DFT results

formula  space group  case  theory  remark  result
wurtzite cadmium sulphide  P6₃mc  P substitutional on Cd  DD-RSH-CAM  -  transition level above valence band (+3/+1) 1.28 eV; transition level below conduction band (+3/+1) 1.53 eV
diamond (carbon)  -  substitutional Sc impurity  DD-RSH-CAM  less sure for a partly filled d or f shell; this method missed its lab check  transition level above valence band (+1/0) 0.91 eV; transition level below conduction band (+1/0) 4.65 eV; transition level above valence band (0/-1) 2.21 eV; transition level below conduction band (0/-1) 3.35 eV